Formula & Case & Theory & Remark & E$_{th}$ (thermochemical, 0 K) [eV] \\
\hline
gas-phase dissociative electron attachment e⁻ + AlMe2(iPr-amd) → AlMe2⁻ + iPr-amd & iPr-amd: N,N'-diisopropylacetamidinato & ωB97M-V//ωB97X-D3(BJ) & not checked against measurements & 4.40 \\
gas-phase dissociative electron attachment e⁻ + YCl3(SMe2) → YCl2(SMe2) + Cl⁻ & - & CCSD(T)//ωB97X-D3(BJ) & not checked against measurements & 2.21 \\
the gas-phase dissociative electron attachment e⁻ + Hf(OMe)4(SMe2) → Hf(OMe)3(SMe2)⁻ (as loosely held pieces) + OCH3 & - & r2SCAN-D4//ωB97X-D3(BJ) & not checked against measurements & 4.76 \\
the gas-phase dissociative electron attachment e⁻ + MnCp(NH2) → MnCp + NH2⁻ & - & CCSD(T)//ωB97X-D3(BJ) & not checked against measurements & 2.58 \\
gas-phase dissociative ionization e⁻ + Cu(nacnac)(SMe2) → Cu(nacnac) + Me2S⁺ + 2 e⁻ & nacnac: N,N'-dimethyl-2,4-pentanediiminato & B2GP-PLYP-D3(BJ)//ωB97X-D3(BJ) & not checked against measurements & 9.55 \\
gas-phase dissociative electron attachment e⁻ + YH(tBu)2 → Y(tBu)2 + H⁻ & - & r2SCAN-D4//ωB97X-D3(BJ) & not checked against measurements & 2.26 \\
dissociative electron ionisation of isolated SbCl$_2$(NiPr$_2$) (products: SbCl$_2$, rearranged NiPr$_2$⁺, 2 e⁻) & - & r2SCAN-D4//ωB97X-D3(BJ) & not checked against measurements & 6.90 \\
gas-phase dissociative ionization e⁻ + SeCl(NMe2) → SeCl + NMe2⁺ (rearranged) + 2 e⁻ & - & PBE0-D3(BJ)//ωB97X-D3(BJ) & not checked against measurements & 8.16 \\
gas-phase dissociative electron attachment e⁻ + MoCl3(NCMe)2 → MoCl2(NCMe)2⁻ (rearranged) + Cl & NCMe: acetonitrile & ωB97M-V//ωB97X-D3(BJ) & not checked against measurements & 1.76 \\
gas-phase electron-impact dissociative ionization e + Co(CO)$_2$(NO)(PH$_3$) → Co(CO)(NO)(PH$_3$)⁺ + CO + 2e & - & CCSD(T)//ωB97X-D3(BJ) & not checked against measurements; some of this molecule's thresholds have a large triples correction & 8.78 \\
gas-phase dissociative ionization e⁻ + IrCp(vtms)(CO) → Ir(vtms)(CO)⁺ (rearranged) + Cp + 2 e⁻ & vtms: vinyltrimethylsilane & B2GP-PLYP-D3(BJ)//ωB97X-D3(BJ) & not checked against measurements & 10.94 \\
non-attaching electron-impact ion-pair formation MoCl$_5$(py) → MoCl$_4$(py)⁺ + Cl⁻ in the gas phase & py: pyridine & ωB97M-V//ωB97X-D3(BJ) & not checked against measurements & 6.27 \\
the gas-phase dissociative ionization e⁻ + Hf(NMe2)(OEt) → Hf(OEt) + NMe2⁺ (rearranged) + 2 e⁻ & - & ωB97M-V//ωB97X-D3(BJ) & not checked against measurements & 9.58 \\
the gas-phase dissociative ionization e⁻ + Mo(allyl)(CO)2 → Mo(CO)2⁺ + allyl + 2 e⁻ & - & CCSD(T)//ωB97X-D3(BJ) & not checked against measurements; a large triples correction; a ground state's spin is unsure & 9.89 \\
dissociative electron capture by gaseous TaCl$_4$(NiPr$_2$) to give TaCl$_3$(NiPr$_2$)⁻ and atomic chlorine & - & ωB97M-V//ωB97X-D3(BJ) & not checked against measurements; a ground state's spin is unsure; spin-contaminated & 2.47 \\
gas-phase dissociative ionization e⁻ + PMe2(tBu) → PMe(tBu)⁺ + CH3 + 2 e⁻ & - & B2GP-PLYP-D3(BJ)//ωB97X-D3(BJ) & not checked against measurements & 10.34 \\
gas-phase dissociative ionization e⁻ + Cr(C2Me2)(CO)4 → Cr(CO)4⁺ + MeC≡CMe + 2 e⁻ & C2Me2: 2-butyne & r2SCAN-D4//ωB97X-D3(BJ) & not checked against measurements; a ground state's spin is unsure & 9.88 \\
the gas-phase ion-pair formation e⁻ + MoO2(NH2)(iPr-amd) → MoO(NH2)(iPr-amd)⁺ + O⁻ + e⁻ & iPr-amd: N,N'-diisopropylacetamidinato & B2GP-PLYP-D3(BJ)//ωB97X-D3(BJ) & not checked against measurements & 10.43 \\
capture of a free electron by vapor-phase Co(CO)(NO)(N$_2$) with dissociation to Co(CO)(N$_2$)⁻ + NO & - & CCSD(T)//ωB97X-D3(BJ) & not checked against measurements; some of this molecule's thresholds have a large triples correction & 1.22 \\
gas-phase ion-pair formation e⁻ + CrO2(OH)(OiPr) → CrO(OH)(OiPr)⁺ + O⁻ + e⁻ & - & ωB97M-V//ωB97X-D3(BJ) & not checked against measurements; the double hybrid and the other functionals disagree & 11.23 \\
gas-phase dissociative ionization e⁻ + GaMe(SMe) → GaMe + SMe⁺ (rearranged) + 2 e⁻ & - & PBE0-D3(BJ)//ωB97X-D3(BJ) & not checked against measurements & 9.90 \\
the gas-phase dissociative ionization e⁻ + CoCp(thf) → Co(thf) + Cp⁺ + 2 e⁻ & thf: tetrahydrofuran & B2GP-PLYP-D3(BJ)//ωB97X-D3(BJ) & not checked against measurements & 11.91 \\
the gas-phase dissociative electron attachment e⁻ + Sb(SiMe3)Cl2 → Sb(SiMe3)Cl⁻ + Cl & - & CCSD(T)//ωB97X-D3(BJ) & not checked against measurements & 1.49 \\
gas-phase dissociative electron attachment e⁻ + ZrCl2(NEtMe) → ZrCl(NEtMe)⁻ + Cl & - & CCSD(T)//ωB97X-D3(BJ) & not checked against measurements & 4.48 \\